First-principles data

Crystal; Symmetry; System; Method; Remark; Result
*CHCHCHCHCCH → *CHCCHCHCCH + *H over Mo(111); -; -; optB88-vdW//rev-vdW-DF2; the same calculation in rev-vdW-DF2 missed its lab check; transition-state energy relative to the adsorbed reactant 0.35 eV
gas-phase reaction Ru(EtCp)2 → Ru(EtCp) + EtCp; -; -; ωB97M(2)//PBE0-D3(BJ); "not checked against measurements; far from the other functionals"; bond-breaking enthalpy at 298 K 628.1 kJ mol⁻¹
H-saturated 4H-SiC(000-1) with single-bilayer steps; -; reaction SiH2(g) + H* → SiH3* (insertion in a surface bond) at a surface Si atom at a step's edge, in-plane supercell area 2.62 nm²; HSE06-D3(BJ)//r2SCAN+rVV10; "not checked against measurements; a structure isn't fully relaxed"; "reactant adsorption energy (negative if bound) -1.28 eV; reaction energy relative to the separated reactants -2.69 eV"
amorphous SiO2 with an areal OH density of 4.1 groups/nm²; -; "reaction O-Si(nPr)(OMe)2* + H2O → O-Si(nPr)(OH)(OMe)* + MeOH (co-reactant's ligand exchange; following O-H* + Si(nPr)(OMe)3 → O-Si(nPr)(OMe)2* + MeOH; the grafted Si is bonded to one O of the surface), in-plane supercell area 1.45 nm²"; rev-vdW-DF2//r2SCAN+rVV10; "r2SCAN+rVV10 missed its lab check on barriers; one patch of a glass that a learned potential made"; "E_a from the adsorbed state 0.99 eV; transition-state energy relative to the separated reactants 0.67 eV; E_a,rev (from adsorbed products) 0.79 eV; overall kinetic barrier for reaction and desorption (largest cumulative climb between any state and a later one) 0.99 eV"
AbbA CbA-stacked antiparallel heterobilayer of ZrS2 on GaSe; -; stacking written from the bottom layer up, anion sites capitalized, lattice mismatch fully accommodated by strain; HSE06 on r2SCAN+rVV10 geometries; not checked against measurements; calculated E_g 1.24 eV
amorphous ternary oxide containing gallium and zinc in a mole ratio of 5 to 1; -; "O atom (neighbours Ga at 1.87 Å (which has 4 O), Ga at 1.91 Å (4 O), Ga at 2.07 Å (5 O); H at 2.00 Å; 2.0 Å from the defect) at interstitial H (charge 0; as H on metal; nearest metals Ga at 2.0 Å, Ga at 2.1 Å, Ga at 2.3 Å, Ga at 2.5 Å and Ga at 3.0 Å)"; r²SCAN; "a learned potential made the glass; this form is never the stable one in HSE06"; "oxygen-17 isotropic hyperfine coupling (HFC) -60.0 MHz; ¹⁷O hyperfine principal value (smallest in magnitude) -31.0 MHz; intermediate-magnitude ¹⁷O A-tensor principal component -32.0 MHz; ¹⁷O HFC tensor principal value of greatest magnitude -118 MHz"
Si at the Mo(110)/TiN(111) coincidence interface with N-terminated TiN; -; areal solute density 1/0.98 nm⁻², commensurate 14:13 surface cells, θ = 0.8°, ε(TiN) = 0.2%, -2.7%; r²SCAN; "not checked against measurements; an idealized interface, with no sites tried inside the TiN; the fracture surfaces are metastable"; fracture-surface segregation energy of a solute from a substitutional site in bulk Mo to the TiN fracture surface, negative if bound -1.60 eV
amorphous In-Ga oxide (In:Ga = 1:1); -; "O atom (bonded to 3 In and 1 Ga; 3.12 Å from the defect) at interstitial H (charge -1; as a hydroxyl; nearest metals Ga at 2.6 Å, In at 2.6 Å, In at 2.6 Å, In at 2.7 Å and In at 3.2 Å)"; r²SCAN; "such values missed their lab check; a learned potential made the glass; it may ionize in a larger cell; metals trap two of the electrons, and in HSE06 such forms are almost never as stable as charge +1"; "¹⁷O quadrupole coupling C_Q (eQV_zz/h) -2.05 MHz; EFG tensor asymmetry 0.45"
Ca+Zr co-substituted rocksalt GaN (cation-site fractions: 8.33% Ca, 8.33% Zr); -; zero external stress, random alloy modelled by one Ga40Ca4Zr4N48 SQS; PBEsol; the same calculation in r2SCAN+rVV10 missed its lab check; relative energy with respect to the wurtzite phase 562.1 meV per formula unit
fluorinated monoclinic ZrO2(-111), with 18.0 F per nm²; -; ligand transfer F* + GeCl4 → Cl* + GeFCl3, which hands Cl to a top Zr atom (originally bonded to 5 F and 3 O), 1.33 nm² cell; r2SCAN+rVV10; "the starting site has a lower form; the surface is metastable, as it has a lower form"; d(Cl–Zr) of the new bond in the product 2.36 Å
gas-phase dissociative ionization e⁻ + ZrF4(NCMe) → ZrF3(NCMe) + F⁺ + 2 e⁻; -; NCMe: acetonitrile; PBE0-D3(BJ)//ωB97X-D3(BJ); not checked against measurements; thermochemical threshold at 0 K 23.98 eV
β-Si3N4; P6_3/m; Fe substitutional on Si, charge -1, spin 5/2, about Cs symmetry, nucleus: Si with 4 N at 1.68 to 1.75 Å, 3.01 Å from the atom with the most spin, mean of 3 alike; HSE06; the isotropic part lacks core polarization; "eigenvalue of A(²⁹Si) closest to zero -1.60 MHz; middle principal silicon-29 HFC value by magnitude -2.00 MHz; largest-magnitude principal value of the ²⁹Si hyperfine tensor -3.39 MHz"